{"compound": "SrCu3Sb2", "space_group": "C2/m", "method": "r2SCAN meta-GGA", "theoretical density [g/cm^3]": 6.83, "E_compound − E_competing phases [meV atom⁻¹]": 37, "atomisation energy per atom [eV atom⁻¹]": 3.48, "density of states at the Fermi energy [per eV per atom]": 0.24}
{"compound": "Ag2Ga2TeSe3", "space_group": "C2", "method": "r2SCAN meta-GGA", "theoretical density [g/cm^3]": 5.69, "E_compound − E_competing phases [meV atom⁻¹]": 9, "atomisation energy per atom [eV atom⁻¹]": 3.14}
{"compound": "Mn5Ga6", "space_group": "C2/m", "method": "r2SCAN meta-GGA", "theoretical density [g/cm^3]": 6.96, "E_compound − E_competing phases [meV atom⁻¹]": 40, "atomisation energy per atom [eV atom⁻¹]": 3.20, "density of states at the Fermi energy [per eV per atom]": 0.47}
{"compound": "Li7O2BrCl2", "space_group": "I4/mmm", "method": "r2SCAN meta-GGA", "theoretical density [g/cm^3]": 2.48, "E_compound − E_competing phases [meV atom⁻¹]": 27, "atomisation energy per atom [eV atom⁻¹]": 3.67}
{"compound": "Ag2HgGeSe3S", "space_group": "Cm", "method": "r²SCAN+rVV10", "theoretical density [g/cm^3]": 6.30, "E_compound − E_competing phases [meV atom⁻¹]": 24, "atomisation energy per atom [eV atom⁻¹]": 3.02}
{"compound": "U3Ni4Si4", "space_group": "Immm", "method": "r2SCAN meta-GGA", "theoretical density [g/cm^3]": 9.66, "E_compound − E_competing phases [meV atom⁻¹]": 34, "atomisation energy per atom [eV atom⁻¹]": 5.48, "density of states at the Fermi energy [per eV per atom]": 1.09}
{"compound": "rutile GeO2", "space_group": "P42/mnm", "method": "r²SCAN+U", "theoretical density [g/cm^3]": 6.22, "E_compound − E_competing phases [meV atom⁻¹]": -472, "measured": "density 6.239 g/cm³ (α, tetragonal, 293 K)"}
{"compound": "ScMn2Ga5", "space_group": "I4/mmm", "method": "r²SCAN+rVV10", "theoretical density [g/cm^3]": 6.82, "E_compound − E_competing phases [meV atom⁻¹]": 7, "atomisation energy per atom [eV atom⁻¹]": 3.68, "density of states at the Fermi energy [per eV per atom]": 0.34}